Simulation summary

According to r²SCAN ΔSCF, Ta on Zr's site next to a vacancy of O in monoclinic ZrO2 (P21/c) (charge -1, on the O site with 4 Zr at 2.15 to 2.27 Å, atom: Zr with 6 O at 2.11 to 2.23 Å, 2.1 Å from the defect) (remark: such values missed their lab check, which had only other elements) has an initial-state contribution to the Zr 3d core-level shift relative to the perfect crystal of -0.69 eV.